Relaxed structures from a DFT study of interstitial O near the interface of Al2O3 on GaN(0001)

They can include metastable forms and reference structures, such as a clean host or a free molecule. Learned potentials proposed many of the starting structures, and made any amorphous part.

A periodic cell (Al52Ga75H4N75O80, charge +1, net moment 1 μB), relaxed in HSE06:
286
Lattice="11.4785 0 0 -0.4415 11.47 0 -0.3313 -0.3754 23.6772" pbc="T T T"
N 0.795 10.075 0.027
N 8.765 2.438 0.091
N 2.542 3.997 0.071
N 10.969 4.76 0.089
N 4.733 6.257 0.092
N 6.972 8.538 0.096
N 6.545 0.159 0.23
N 0.351 1.669 0.182
N 1.683 7.056 0.245
N 3.912 9.358 0.182
N 10.029 7.807 0.277
N 9.158 10.862 0.271
Ga 6.54 6.722 0.525
Ga 5.164 1.478 0.672
Ga 2.17 2.186 0.697
Ga 7.368 3.645 0.679
Ga 4.322 4.479 0.742
Ga 2.548 10.624 0.737
Ga 8.309 0.703 0.842
Ga 10.501 2.985 0.761
Ga 1.245 5.235 0.787
Ga 9.675 5.993 0.806
Ga 3.486 7.576 0.822
Ga 0.341 8.353 0.826
Ga 5.667 9.807 0.842
Ga 10.969 11.322 0.79
Ga 8.671 9.062 0.883
N 6.932 6.373 2.312
N 5.172 1.505 2.657
N 2.118 2.213 2.665
N 10.525 2.957 2.71
N 7.447 3.644 2.651
N 4.317 4.543 2.709
N 1.256 5.261 2.729
N 9.717 5.977 2.732
N 2.519 10.649 2.699
N 10.947 11.374 2.73
N 8.296 0.666 2.767
N 6.057 7.271 2.781
N 3.3 7.622 2.752
N 0.293 8.35 2.757
N 8.678 9.08 2.809
N 5.596 9.981 2.768
Ga 3.433 0.952 3.342
Ga 5.649 3.263 3.333
Ga 6.489 0.268 3.374
Ga 0.371 1.685 3.357
Ga 8.771 2.424 3.376
Ga 2.563 3.975 3.359
Ga 11.013 4.711 3.396
Ga 8.04 5.325 3.396
Ga 4.539 6.329 3.434
Ga 1.588 7.065 3.399
Ga 10.023 7.801 3.399
Ga 3.84 9.39 3.373
Ga 0.785 10.118 3.4
Ga 9.188 10.873 3.4
Ga 6.907 8.792 3.518
N 6.515 0.213 5.322
N 3.425 0.949 5.299
N 0.35 1.696 5.312
N 8.745 2.475 5.324
N 5.644 3.25 5.287
N 2.539 3.99 5.315
N 10.946 4.749 5.34
N 7.851 5.526 5.292
N 1.64 7.051 5.344
N 10.046 7.814 5.341
N 3.859 9.372 5.326
N 0.778 10.111 5.342
N 9.186 10.889 5.345
N 4.714 6.302 5.351
N 6.965 8.648 5.419
Ga 4.305 4.503 5.947
Ga 6.513 6.822 5.915
Ga 11.391 -0.076 5.997
Ga 8.288 0.687 5.973
Ga 5.181 1.471 5.954
Ga 2.103 2.208 5.976
Ga 10.514 2.963 5.985
Ga 7.405 3.739 5.959
Ga 1.226 5.267 5.998
Ga 9.619 6.032 5.978
Ga 3.399 7.596 5.979
Ga 0.33 8.332 5.996
Ga 8.755 9.112 6.01
Ga 5.607 9.914 5.997
Ga 2.535 10.644 5.978
N -0.077 -0.087 7.948
N 8.292 0.677 7.918
N 5.173 1.464 7.896
N 2.095 2.209 7.932
N 10.52 2.958 7.938
N 7.414 3.749 7.896
N 4.31 4.517 7.879
N 9.607 6.027 7.916
N 6.539 6.822 7.868
N 3.416 7.589 7.914
N 0.342 8.322 7.943
N 8.769 9.101 7.944
N 5.62 9.901 7.929
N 2.527 10.641 7.923
N 1.217 5.267 7.961
Ga 8.739 2.462 8.539
Ga 5.634 3.244 8.509
Ga 2.569 3.984 8.549
Ga 4.768 6.312 8.482
Ga 6.973 8.624 8.51
Ga 6.509 0.22 8.567
Ga 3.42 0.942 8.585
Ga 0.35 1.676 8.631
Ga 10.905 4.753 8.581
Ga 7.837 5.54 8.55
Ga 1.67 7.064 8.584
Ga 10.066 7.795 8.595
Ga 3.853 9.379 8.554
Ga 0.787 10.093 8.617
Ga 9.195 10.892 8.59
N 5.633 3.263 10.428
N 4.784 6.329 10.403
N 6.989 8.673 10.44
N 6.488 0.26 10.51
N 3.398 0.935 10.536
N 8.742 2.467 10.469
N 2.601 3.983 10.503
N 10.877 4.751 10.549
N 7.814 5.542 10.508
N 10.072 7.76 10.541
N 3.85 9.385 10.487
N 9.217 10.897 10.532
N 0.347 1.643 10.622
N 1.698 7.036 10.561
N 0.803 10.026 10.578
Ga 7.393 3.729 11.044
Ga 1.225 5.223 11.001
Ga 10.477 2.936 11.136
Ga 4.379 4.566 11.064
Ga 6.513 6.878 11.063
Ga 3.492 7.593 11.083
Ga 8.773 9.116 11.089
Ga 5.634 9.929 11.057
Ga 8.282 0.688 11.17
Ga 5.146 1.531 11.166
Ga 2.124 2.222 11.201
Ga 2.538 10.623 11.209
Ga 9.535 6.026 11.264
Ga 0.341 8.244 11.253
Ga -0.508 11.278 11.297
H 8.332 0.668 12.71
O 1.106 5.032 12.829
O 6.597 7.39 12.826
O 4.79 1.947 12.935
O 7.319 3.373 12.864
O 4.773 4.782 12.907
O 3.893 7.506 12.881
O 9.085 8.967 12.917
O 5.345 9.989 12.873
O 1.835 2.461 13.041
O 10.399 3.005 13.068
O 9.039 6.139 13.122
O -0.237 10.712 13.09
O 2.567 10.842 13.094
O 0.235 7.859 13.161
Al 5.605 3.311 13.728
Al 8.153 7.676 13.653
Al 0.511 3.593 13.778
Al 5.308 8.375 13.797
Al 8.729 2.894 13.867
Al 4.037 6.07 13.908
Al 0.846 6.381 13.927
Al 4.177 10.875 13.929
Al 10.581 9.208 14.058
Al 1.139 11.145 14.301
Al 2.84 2.404 14.519
O 8.661 1.332 14.752
O -0.285 5.235 14.806
O 2.436 6.202 14.751
O 6.979 8.616 14.846
Al 9.346 5.735 14.893
O 5.53 0.464 14.996
O 4.114 3.599 14.981
O 4.262 9.41 14.967
O 5.095 6.856 15.05
O 9.653 7.62 15.094
O 0.42 0.79 15.163
O 3.035 0.758 15.226
O 6.651 2.972 15.208
O 8.979 4.018 15.158
O 0.721 9.637 15.231
O 9.456 10.241 15.212
Al 10.15 0.496 15.361
O 1.349 3.154 15.357
Al 7.022 1.168 15.57
O 7.541 5.94 15.654
Al 7.974 9.634 15.928
Al 6.512 7.317 16.109
Al 7.474 4.214 16.258
Al 4.501 0.834 16.48
Al 2.429 6.484 16.499
O 7.259 11.087 16.537
Al 0.629 1.961 16.624
Al -0.144 5.037 16.599
Al 4.345 3.955 16.7
Al 4.075 9.149 16.653
O 10.341 1.409 16.848
O 2.586 8.211 16.841
O 9.75 5.813 16.94
O 0.765 6.451 16.907
Al 0.99 9.109 16.88
Al 9.629 7.6 16.998
O 7.983 8.272 17.075
O 6.15 1.429 17.187
O 3.826 2.366 17.269
O 5.922 4.515 17.332
O 5.333 8.042 17.341
O 3.254 5.218 17.412
O 10.788 8.877 17.429
O 3.977 10.747 17.449
O -0.027 3.535 17.5
O 8.514 3.805 17.746
Al 9.569 2.444 18.011
Al 7.15 0.358 18.052
O 1.518 1.4 18.126
O 1.56 9.854 18.472
Al 9.091 5.343 18.646
O 8.494 1.175 18.747
Al 3.282 2.309 18.94
O 9.704 7.189 18.989
Al 5.883 4.625 19.129
Al 5.074 7.676 19.053
Al 10.293 9.305 19.098
Al 1.541 -0.025 19.208
O 5.914 10.782 19.229
O 2.135 3.67 19.327
Al 2.924 5.309 19.346
O 8.702 10.11 19.343
Al 4.095 10.648 19.34
O -0.619 11.017 19.309
Al 0.315 3.444 19.365
O 4.659 6.005 19.44
O 3.751 8.809 19.413
O 10.558 2.185 19.498
O 10.711 4.935 19.46
O 1.679 6.639 19.454
O 3.399 0.602 19.597
O 7.532 5.189 19.64
Al 1.947 8.441 19.64
Al 9.864 0.489 19.662
O 4.813 3.283 19.665
Al -0.19 6.654 19.796
Al 7.128 9.68 19.83
O 6.514 8.084 19.916
O 0.115 8.493 20.073
O 1.59 -0.289 21.136
O 6.746 2.114 21.342
O 0.553 3.595 21.299
O 3.042 5.112 21.269
O 3.985 10.618 21.314
O 9.325 0.61 21.4
Al 5.246 2.948 21.531
O 8.974 3.843 21.547
Al 7.632 5.091 21.485
O 10.783 6.306 21.545
O 2.045 8.645 21.461
O 3.43 2.281 21.554
O 5.844 4.784 21.562
O 7.255 9.743 21.602
Al 3.177 0.45 21.665
O 8.006 6.86 21.732
O 4.833 7.649 21.713
O 10.026 9.234 21.74
Al 6.635 8.066 21.832
Al 0.483 9.58 21.753
Al 8.364 2.114 21.877
Al 2.247 3.626 21.855
Al 10.626 4.504 21.869
Al 4.469 5.899 21.894
Al 3.666 9.006 22.001
Al 9.622 7.502 22.122
Al 8.771 10.456 22.125
H 0.004 1.273 22.841
H 6.242 -0.246 22.888
H 1.345 6.712 22.904
N 3.104 0.508 23.645
O 7.629 5.026 23.621
N 5.282 2.876 23.656

A periodic cell (Al52Ga75H4N75O80), relaxed in HSE06:
286
Lattice="11.4785 0 0 -0.4415 11.47 0 -0.3313 -0.3754 23.6772" pbc="T T T"
N 5.604 3.232 0.014
N 0.792 10.068 0.037
N 2.541 3.984 0.076
N 7.862 5.485 0.054
N 6.533 0.158 0.246
N 8.761 2.446 0.159
N 4.735 6.253 0.178
N 6.953 8.54 0.155
N 3.894 9.354 0.179
N 0.328 1.665 0.263
N 1.672 7.026 0.275
N 10.045 7.817 0.286
N 9.152 10.875 0.285
N 10.952 4.722 0.477
Ga 5.161 1.472 0.69
Ga 2.15 2.188 0.723
Ga 7.372 3.726 0.705
Ga 2.539 10.618 0.741
Ga 4.315 4.453 0.763
Ga 9.549 6.015 0.821
Ga 6.545 6.735 0.774
Ga 3.47 7.563 0.82
Ga 0.34 8.333 0.837
Ga 5.659 9.814 0.826
Ga 10.965 11.308 0.813
Ga 8.293 0.711 0.865
Ga 10.456 2.917 0.923
Ga 1.288 5.223 0.893
Ga 8.681 9.069 0.879
N 5.182 1.427 2.678
N 2.111 2.188 2.698
N 7.4 3.711 2.702
N 4.307 4.474 2.728
N 6.528 6.769 2.737
N 2.537 10.609 2.709
N 8.282 0.67 2.793
N 10.492 2.924 2.847
N 1.257 5.247 2.828
N 9.613 5.997 2.776
N 3.435 7.552 2.761
N 0.353 8.309 2.776
N 8.721 9.071 2.806
N 5.643 9.838 2.764
N 10.951 11.348 2.758
Ga 5.639 3.202 3.345
Ga 6.502 0.165 3.376
Ga 3.43 0.919 3.354
Ga 0.363 1.66 3.406
Ga 8.706 2.454 3.424
Ga 2.563 3.951 3.405
Ga 10.947 4.731 3.418
Ga 7.84 5.484 3.377
Ga 4.759 6.26 3.364
Ga 1.678 7.037 3.423
Ga 10.057 7.787 3.4
Ga 6.953 8.552 3.405
Ga 3.865 9.344 3.375
Ga 0.794 10.089 3.409
Ga 9.174 10.862 3.409
N 6.509 0.164 5.325
N 3.419 0.917 5.313
N 5.636 3.209 5.306
N 7.84 5.5 5.328
N 4.752 6.275 5.32
N 3.86 9.341 5.328
N 0.348 1.667 5.355
N 8.722 2.449 5.369
N 2.54 3.961 5.356
N 10.936 4.734 5.369
N 1.66 7.032 5.367
N 10.056 7.793 5.351
N 6.958 8.573 5.35
N 0.778 10.086 5.353
N 9.175 10.864 5.357
Ga 4.313 4.486 5.941
Ga 8.276 0.657 5.981
Ga 5.18 1.431 5.955
Ga 2.103 2.179 5.998
Ga 10.501 2.944 5.99
Ga 7.393 3.724 5.972
Ga 1.22 5.246 6
Ga 9.603 6.01 5.977
Ga 6.522 6.782 5.956
Ga 3.428 7.554 5.963
Ga 0.336 8.306 6
Ga 8.736 9.074 5.98
Ga 5.626 9.854 5.964
Ga 2.537 10.611 5.979
Ga 10.941 11.361 6.006
N 8.277 0.653 7.931
N 5.162 1.439 7.901
N 10.504 2.938 7.949
N 7.397 3.729 7.919
N 4.305 4.501 7.882
N 9.594 6.009 7.925
N 6.529 6.803 7.9
N 3.417 7.562 7.91
N 8.752 9.077 7.929
N 5.62 9.871 7.911
N 2.519 10.614 7.926
N -0.088 -0.115 7.957
N 2.086 2.185 7.953
N 1.205 5.248 7.97
N 0.334 8.3 7.951
Ga 8.723 2.439 8.544
Ga 5.618 3.22 8.514
Ga 2.56 3.969 8.543
Ga 4.759 6.289 8.494
Ga 6.965 8.606 8.517
Ga 3.852 9.353 8.541
Ga 6.494 0.193 8.565
Ga 3.412 0.913 8.584
Ga 0.33 1.654 8.625
Ga 10.891 4.735 8.58
Ga 7.83 5.518 8.563
Ga 1.666 7.044 8.578
Ga 10.052 7.775 8.588
Ga 0.778 10.07 8.619
Ga 9.18 10.864 8.583
N 5.606 3.245 10.441
N 4.77 6.313 10.415
N 6.973 8.663 10.447
N 6.459 0.252 10.515
N 3.379 0.911 10.536
N 8.72 2.448 10.479
N 2.584 3.972 10.501
N 7.798 5.524 10.524
N 10.052 7.744 10.539
N 3.837 9.372 10.479
N 9.201 10.878 10.527
N 0.318 1.625 10.612
N 10.858 4.735 10.553
N 1.685 7.022 10.562
N 0.786 10.01 10.582
Ga 7.371 3.711 11.044
Ga 1.206 5.209 10.997
Ga 10.454 2.921 11.137
Ga 4.356 4.553 11.072
Ga 6.5 6.865 11.068
Ga 3.478 7.584 11.077
Ga 8.759 9.103 11.089
Ga 5.615 9.918 11.056
Ga 8.261 0.664 11.17
Ga 5.109 1.521 11.18
Ga 2.096 2.203 11.164
Ga 0.322 8.228 11.247
Ga 2.521 10.602 11.211
Ga 9.52 6.012 11.271
Ga -0.526 11.266 11.293
H 8.301 0.612 12.707
O 1.068 5.024 12.828
O 6.591 7.383 12.829
O 7.277 3.354 12.863
O 4.746 4.789 12.92
O 3.893 7.526 12.872
O 9.072 8.968 12.916
O 5.327 9.997 12.871
O 4.683 1.988 12.952
O 1.803 2.427 12.99
O 10.373 3.001 13.076
O 9.032 6.134 13.135
O 0.206 7.853 13.15
O -0.254 10.724 13.093
O 2.548 10.828 13.098
Al 5.572 3.322 13.745
Al 8.147 7.674 13.658
Al 0.508 3.57 13.755
Al 5.308 8.384 13.794
Al 8.695 2.91 13.876
Al 4.023 6.095 13.899
Al 0.809 6.378 13.925
Al 4.154 10.866 13.939
Al 10.564 9.218 14.06
Al 1.115 11.131 14.317
Al 2.885 2.363 14.415
O 8.617 1.329 14.718
O 2.415 6.225 14.713
O -0.297 5.246 14.841
O 6.961 8.625 14.833
Al 9.33 5.741 14.917
O 5.505 0.485 14.98
O 4.098 3.572 14.996
O 5.076 6.872 15.049
O 4.271 9.416 14.973
O 9.62 7.637 15.094
O 3.02 0.744 15.218
O 0.392 0.754 15.214
O 6.63 2.977 15.204
O 8.932 4.035 15.163
O 0.69 9.605 15.212
O 9.428 10.272 15.2
O 1.379 3.111 15.276
Al 10.107 0.531 15.366
Al 6.999 1.175 15.563
O 7.515 5.957 15.673
Al 7.955 9.645 15.909
Al 6.491 7.337 16.116
Al 7.414 4.232 16.26
Al 2.424 6.562 16.446
Al 4.484 0.852 16.484
Al 0.589 2.037 16.546
O 7.239 11.092 16.522
Al -0.131 5.168 16.639
O 10.267 1.624 16.75
Al 4.26 3.961 16.716
Al 4.087 9.173 16.661
O 0.722 6.671 16.795
O 2.603 8.261 16.826
Al 0.944 9.044 16.864
O 9.733 5.853 16.962
Al 9.6 7.648 17.006
O 7.947 8.295 17.062
O 6.145 1.43 17.179
O 3.828 2.344 17.334
O 5.861 4.512 17.334
O 3.197 5.284 17.341
O 5.325 8.054 17.352
O 10.725 8.964 17.409
O 3.987 10.763 17.447
O 0.163 3.671 17.466
O 8.442 3.858 17.755
Al 7.115 0.331 18.045
Al 9.445 2.471 18.033
O 1.275 1.482 18.197
O 1.536 9.876 18.442
O 8.452 1.162 18.736
Al 9.001 5.404 18.661
O 9.675 7.299 18.955
Al 3.636 2.355 19.107
Al 0.651 3.024 19.112
Al 5.922 4.655 19.145
Al 5.058 7.667 19.065
Al 10.238 9.322 19.101
Al 1.508 -0.014 19.205
O 2.417 3.644 19.192
O 5.88 10.787 19.243
Al 2.9 5.351 19.331
Al 4.064 10.638 19.342
O -0.658 11.033 19.326
O 10.505 2.23 19.432
O 4.637 5.985 19.394
O 1.626 6.652 19.401
O 3.723 8.8 19.407
O 8.652 10.14 19.367
O 3.378 0.609 19.54
O 10.561 4.989 19.472
Al 1.915 8.46 19.627
Al 9.834 0.519 19.678
O 5.083 3.196 19.727
O 7.498 5.288 19.674
Al -0.245 6.712 19.779
Al 7.089 9.699 19.886
O 6.469 8.109 19.951
O 0.101 8.535 20.047
O 0.707 3.478 20.89
O 1.586 -0.279 21.125
Al 10.616 4.409 21.223
O 3.023 5.137 21.282
O 3.946 10.613 21.302
O 9.34 0.632 21.422
O 6.739 1.965 21.486
O 3.458 2.288 21.496
O 8.877 3.836 21.48
O 10.777 6.329 21.485
O 2.019 8.642 21.451
Al 5.32 2.928 21.636
O 5.81 4.771 21.588
O 7.235 9.755 21.65
Al 3.161 0.457 21.688
Al 7.597 5.138 21.662
O 8.011 6.92 21.735
O 4.809 7.626 21.741
O 10.025 9.247 21.745
Al 2.211 3.632 21.837
Al 0.462 9.587 21.755
Al 8.369 2.129 21.948
Al 6.619 8.062 21.895
Al 4.458 5.876 21.991
Al 3.642 8.99 21.998
Al 9.639 7.493 22.133
Al 8.769 10.469 22.139
H 6.249 -0.223 22.904
H -0.076 1.342 22.925
O -0.375 3.99 22.853
H 1.313 6.628 22.934
N 3.089 0.512 23.654

A periodic cell (Al52Ga75H4N75O80), relaxed in HSE06:
286
Lattice="11.4785 0 0 -0.4415 11.47 0 -0.3313 -0.3754 23.6772" pbc="T T T"
N 5.583 3.222 0.03
N 7.858 5.46 0.046
N 0.78 10.045 0.028
N 2.514 3.958 0.063
N 0.31 1.642 0.228
N 8.705 2.404 0.173
N 4.723 6.234 0.167
N 6.939 8.52 0.155
N 3.882 9.332 0.171
N 6.509 0.133 0.26
N 10.93 4.689 0.306
N 1.653 7.007 0.274
N 10.011 7.828 0.328
N 9.126 10.863 0.308
Ga 5.144 1.455 0.693
Ga 2.132 2.163 0.713
Ga 7.347 3.715 0.722
Ga 2.522 10.595 0.728
Ga 4.289 4.443 0.762
Ga 1.244 5.203 0.842
Ga 9.554 6.003 0.785
Ga 6.534 6.716 0.766
Ga 3.445 7.54 0.801
Ga 0.326 8.313 0.832
Ga 5.639 9.788 0.827
Ga 10.953 11.282 0.805
Ga 8.26 0.679 0.899
Ga 10.433 2.904 0.857
Ga 8.652 9.057 0.904
N 5.165 1.415 2.683
N 2.093 2.173 2.686
N 7.381 3.702 2.708
N 4.286 4.463 2.725
N 9.604 5.979 2.749
N 6.515 6.755 2.732
N 3.418 7.536 2.749
N 2.522 10.596 2.702
N 8.263 0.656 2.817
N 10.476 2.922 2.791
N 1.224 5.228 2.786
N 0.339 8.3 2.778
N 8.699 9.062 2.827
N 5.625 9.823 2.767
N 10.935 11.338 2.752
Ga 3.412 0.905 3.349
Ga 5.619 3.191 3.346
Ga 6.48 0.15 3.385
Ga 0.341 1.654 3.386
Ga 8.697 2.448 3.412
Ga 2.536 3.942 3.387
Ga 10.929 4.717 3.404
Ga 7.831 5.476 3.369
Ga 4.743 6.249 3.358
Ga 1.659 7.018 3.403
Ga 10.043 7.772 3.389
Ga 6.933 8.538 3.412
Ga 3.846 9.327 3.369
Ga 0.78 10.078 3.405
Ga 9.162 10.85 3.417
N 6.495 0.156 5.333
N 3.404 0.91 5.311
N 0.332 1.663 5.34
N 5.623 3.201 5.307
N 2.524 3.955 5.342
N 7.831 5.494 5.323
N 4.741 6.267 5.316
N 10.044 7.782 5.345
N 3.846 9.332 5.325
N 8.714 2.443 5.36
N 10.924 4.724 5.357
N 1.648 7.019 5.353
N 6.944 8.563 5.356
N 0.766 10.08 5.351
N 9.166 10.856 5.364
Ga 4.298 4.479 5.936
Ga 8.265 0.652 5.978
Ga 5.165 1.425 5.956
Ga 2.088 2.173 5.988
Ga 10.489 2.937 5.987
Ga 7.384 3.718 5.966
Ga 1.207 5.237 5.993
Ga 9.593 6.001 5.973
Ga 6.511 6.772 5.956
Ga 3.415 7.544 5.956
Ga 0.326 8.296 5.99
Ga 8.726 9.064 5.978
Ga 5.612 9.845 5.967
Ga 2.525 10.603 5.977
Ga 10.932 11.356 6.003
N 8.27 0.65 7.931
N 5.153 1.436 7.904
N 2.077 2.182 7.948
N 10.496 2.935 7.947
N 7.39 3.725 7.916
N 4.296 4.497 7.88
N 9.588 6.003 7.923
N 6.523 6.797 7.901
N 3.41 7.558 7.907
N 0.328 8.295 7.946
N 8.746 9.072 7.929
N 5.612 9.867 7.915
N 2.512 10.611 7.926
N -0.095 -0.117 7.957
N 1.197 5.244 7.965
Ga 8.716 2.436 8.545
Ga 5.611 3.218 8.513
Ga 2.552 3.966 8.541
Ga 4.752 6.286 8.493
Ga 6.959 8.601 8.517
Ga 3.844 9.35 8.541
Ga 6.487 0.191 8.566
Ga 3.403 0.912 8.585
Ga 0.324 1.652 8.625
Ga 10.885 4.731 8.579
Ga 7.824 5.513 8.563
Ga 1.659 7.041 8.575
Ga 10.046 7.771 8.586
Ga 0.772 10.066 8.617
Ga 9.173 10.861 8.583
N 5.605 3.245 10.443
N 4.769 6.314 10.416
N 6.972 8.662 10.449
N 6.455 0.255 10.518
N 3.374 0.914 10.54
N 8.717 2.447 10.482
N 2.581 3.973 10.502
N 7.797 5.523 10.527
N 10.051 7.742 10.54
N 3.835 9.374 10.481
N 9.198 10.879 10.53
N 0.314 1.628 10.615
N 10.857 4.734 10.552
N 1.685 7.023 10.562
N 0.784 10.01 10.583
Ga 7.369 3.71 11.049
Ga 1.203 5.211 11
Ga 10.451 2.923 11.141
Ga 4.355 4.554 11.071
Ga 6.5 6.866 11.073
Ga 3.479 7.586 11.078
Ga 8.759 9.102 11.092
Ga 5.614 9.919 11.054
Ga 8.258 0.665 11.175
Ga 5.103 1.524 11.184
Ga 2.091 2.206 11.168
Ga 0.321 8.227 11.248
Ga 2.519 10.604 11.216
Ga 9.52 6.011 11.273
Ga -0.528 11.268 11.293
H 8.297 0.618 12.713
O 1.06 5.034 12.831
O 6.609 7.387 12.835
O 7.284 3.359 12.873
O 4.758 4.793 12.918
O 3.916 7.537 12.87
O 9.087 8.972 12.921
O 5.343 10.004 12.872
O 4.678 2.002 12.961
O 1.803 2.437 12.999
O 10.373 3.013 13.083
O 9.044 6.132 13.143
O -0.242 10.739 13.094
O 2.561 10.836 13.106
O 0.213 7.86 13.153
Al 8.167 7.677 13.666
Al 5.581 3.331 13.754
Al 0.507 3.582 13.761
Al 5.329 8.392 13.798
Al 8.701 2.926 13.891
Al 4.045 6.103 13.892
Al 0.817 6.389 13.934
Al 4.171 10.869 13.941
Al 10.581 9.234 14.062
Al 1.122 11.145 14.323
Al 2.901 2.374 14.41
O 8.631 1.347 14.741
O 2.437 6.227 14.695
O 6.979 8.628 14.843
O -0.287 5.247 14.853
Al 9.345 5.745 14.926
O 5.514 0.5 14.983
O 4.109 3.583 15.004
O 4.3 9.425 14.979
O 5.094 6.873 15.051
O 9.628 7.633 15.108
O 0.384 0.767 15.222
O 3.019 0.761 15.227
O 6.644 2.995 15.218
O 8.948 4.04 15.19
O 0.694 9.615 15.207
O 9.439 10.282 15.206
O 1.381 3.128 15.287
Al 10.104 0.54 15.401
Al 7.009 1.19 15.572
O 7.54 5.966 15.692
Al 7.974 9.646 15.921
Al 6.507 7.342 16.123
Al 7.428 4.249 16.287
Al 2.459 6.588 16.42
Al 4.496 0.863 16.489
Al 0.596 2.047 16.532
O 7.267 11.103 16.53
Al -0.097 5.204 16.65
Al 4.273 3.975 16.725
O 0.746 6.726 16.729
Al 4.112 9.188 16.669
O 10.283 1.647 16.795
O 2.631 8.278 16.815
Al 0.951 9.026 16.851
O 9.776 5.865 17.017
Al 9.619 7.653 17.026
O 7.965 8.299 17.079
O 6.166 1.438 17.187
O 3.849 2.353 17.342
O 3.206 5.306 17.331
O 5.873 4.525 17.353
O 5.343 8.055 17.355
O 10.726 8.982 17.405
O 4.019 10.778 17.448
O 0.172 3.711 17.515
O 8.457 3.908 17.793
Al 7.134 0.334 18.052
Al 9.444 2.521 18.05
O 1.27 1.478 18.176
O 1.557 9.903 18.398
O 8.465 1.198 18.741
Al 9.038 5.466 18.74
O 9.711 7.307 19.001
Al 3.69 2.356 19.121
Al 0.769 2.98 19.072
Al 5.071 7.664 19.067
Al 10.251 9.36 19.094
Al 1.518 -0.023 19.206
O 2.469 3.658 19.166
Al 5.942 4.657 19.17
O 5.902 10.784 19.244
Al 2.904 5.375 19.328
O 8.648 10.165 19.348
Al 4.083 10.644 19.346
O -0.673 11.105 19.293
O 4.645 5.982 19.406
O 1.627 6.67 19.385
O 3.741 8.808 19.383
O 3.386 0.614 19.53
O 10.452 2.373 19.54
Al 1.93 8.484 19.603
Al 9.793 0.505 19.696
O 5.132 3.18 19.733
O 10.52 5.029 19.7
O 7.512 5.296 19.714
Al -0.218 6.748 19.934
O 6.493 8.087 19.944
Al 7.099 9.683 19.886
O 0.137 8.639 20.004
O 0.793 3.172 20.872
Al 10.513 3.761 20.995
O 1.595 -0.311 21.105
O 3.012 5.106 21.271
O 3.953 10.599 21.293
O 9.289 0.621 21.426
O 8.741 3.633 21.446
O 2.045 8.627 21.426
O 6.588 1.759 21.527
O 3.481 2.269 21.49
O 5.814 4.733 21.594
O -0.438 6.746 21.643
O 7.229 9.733 21.65
Al 3.159 0.432 21.682
Al 5.292 2.887 21.655
Al 7.614 5.104 21.674
O 4.822 7.602 21.728
O 10.004 9.317 21.729
Al 0.454 9.521 21.729
Al 2.219 3.589 21.839
O 8.051 6.897 21.75
Al 6.637 8.029 21.893
Al 8.202 2 21.983
Al 4.455 5.85 21.979
Al 3.652 8.972 21.99
Al 9.657 7.559 22.172
Al 8.74 10.467 22.168
O -0.419 4.114 22.645
H 6.226 -0.228 22.917
H -0.054 1.278 22.887
H 1.205 6.63 22.934
N 3.077 0.494 23.647
